Computed values

CuAuSn(001) surface (I4/mmm) (film thickness 12.8 Å) was studied in revPBE (remark: doubtful: it includes the strain energy of another functional's geometry), where its surface energy equals 0.5 J/m2.
Within AM05, rutile TiO2(101) surface (P42/mnm) (film thickness 9.9 Å) (remark: doubtful: it includes the strain energy of another functional's geometry) is found to have a surface energy of 1.0 J/m2. As measured, TiO2 (rutile, P42/mnm) has a mean surface energy of 2.2 J/m² (surface enthalpy).
Ga2S2Te(100) surface (I41md) (film thickness 14.5 Å) was studied in PBE, where its surface energy equals 0.4 J/m2.
TaWMoSi6(100) surface (Fmm2) (film thickness 9.1 Å) was studied in PET-MAD-S 1.6 (machine-learned potential), where its surface energy equals 2.2 J/m2.
VTiO4(100) surface (Cmmm) (film thickness 13.0 Å) was studied in PBE, where its surface energy equals 0.2 J/m2.
The (11-20) surface of GaAlNP (P3m1) (3.5 Å film) was studied in PBEsol, where its surface energy equals 0.5 J/m2.
Within LDA, MoN(11-20) surface (P63/mmc) (film thickness 7.1 Å) is found to have a surface energy of 2.9 J/m2.
Within r2SCAN+rVV10, TiWNi2(110) surface (P4/mmm) (film thickness 3.7 Å) (remark: doubtful: it includes the strain energy of another functional's geometry) is found to have a surface energy of 2.6 J/m2.
CoB(001) surface (Pnma) (film thickness 7.8 Å) was studied in r2SCAN (remark: doubtful: it includes the strain energy of another functional's geometry), where its surface energy equals 3.4 J/m2.
Within EAM (force field), MoPb2(0001) surface (P6222) (film thickness 5.0 Å) is found to have a surface energy of 0.1 J/m2.
Within PET-OMat-S (machine-learned potential), rock-salt ZrN(001) surface (film thickness 9.1 Å) is found to have a surface energy of 1.2 J/m2.
Within PW91, the (10-10) surface of α-NaS (P-62m) (17.6 Å film) (remark: doubtful: it includes the strain energy of another functional's geometry) is found to have a surface energy of 0.5 J/m2.
Within BLYP, monoclinic KO3Cl(010) surface (P21/m) (film thickness 5.6 Å) (remark: doubtful: it includes the strain energy of another functional's geometry) is found to have a surface energy of 0.1 J/m2.
Within PBE, MoGeSi(110) surface (I4mm) (film thickness 11.5 Å) (remark: doubtful: it includes the strain energy of another functional's geometry) is found to have a surface energy of 1.9 J/m2.
ordered RuGa0.5Al0.5(110) surface (P4/mmm) (film thickness 6.3 Å) was studied in PET-OMAD-S (machine-learned potential), where its surface energy equals 2.0 J/m2.
InGaO3(0001) surface (R-3) (film thickness 19.1 Å) was studied in PBE, where its surface energy equals 1.0 J/m2.